Benchmark for Ca6GaN5 (P63/mcm)

### Lattice constant a
| source | value | notes |
|---|---|---|
| PBE | 6.328 Å | calculated |
| measured | 6.277 Å | - |
| measured | 6.28 Å | - |

### Lattice constant c
| source | value | notes |
|---|---|---|
| PBE | 12.21 Å | calculated |
| measured | 12.198 Å | - |
| measured | 12.2 Å | - |